{"formula": "PdCuGa2", "sg": "P4/mmm", "xc": "DFT-PBEsol", "average DOS within approximately ±0.2 eV of the Fermi level [states/eV per atom]": 0.299, "mean Fermi velocity ⟨vF⟩ [10⁵ m/s]": 8.422}
{"formula": "Co4Pt3Ni3", "sg": "P3m1, no. 156", "xc": "rVV10", "average DOS within approximately ±0.2 eV of the Fermi level [states/eV per atom]": 1.178, "DOS spin polarization near EF [%]": -67.26, "maximum local spin moment [Bohr magnetons]": 1.842}
{"formula": "Pt5Ni2", "sg": "I4/mmm, no. 139", "case": "+0.5% [110] uniaxial strain", "xc": "DFT-r2SCAN", "average DOS within approximately ±0.2 eV of the Fermi level [states/eV per atom]": 1.217, "DOS spin polarization near EF [%]": -25.91, "maximum local spin moment [Bohr magnetons]": 0.827}
{"formula": "Zr4FeNiBi2", "sg": "Pm, no. 6", "xc": "DFT-HSE06", "average DOS within approximately ±0.2 eV of the Fermi level [states/eV per atom]": 0.514}
{"formula": "Ta2Nb3Ti2", "sg": "R-3m", "xc": "DFT (LDA)", "average DOS within approximately ±0.2 eV of the Fermi level [states/eV per atom]": 1.742}
{"formula": "MnSe", "sg": "P6_3/mmc, no. 194", "xc": "WC", "remark": "not the ground state", "average DOS within approximately ±0.2 eV of the Fermi level [states/eV per atom]": 0.805, "mean Fermi velocity ⟨vF⟩ [10⁵ m/s]": 3.841, "DOS spin polarization near EF [%]": -8.25, "maximum local spin moment [Bohr magnetons]": 3.628}
{"formula": "dhcp Al", "sg": "P6_3/mmc, no. 194", "case": "(0001) plane strained biaxially by +2.25%", "xc": "DFT (LDA)", "average DOS within approximately ±0.2 eV of the Fermi level [states/eV per atom]": 0.392, "mean Fermi velocity ⟨vF⟩ [10⁵ m/s]": 12.93, "strain-induced change in total energy [meV per atom]": 7.398, "half-trace of the in-plane stress tensor (compression negative) [GPa]": 2.854}
{"formula": "CsReCl6", "sg": "R-3m, no. 166", "xc": "DFT (LDA)", "average DOS within approximately ±0.2 eV of the Fermi level [states/eV per atom]": 0.659, "DOS spin polarization near EF [%]": 95.10, "maximum local spin moment [Bohr magnetons]": 1.441}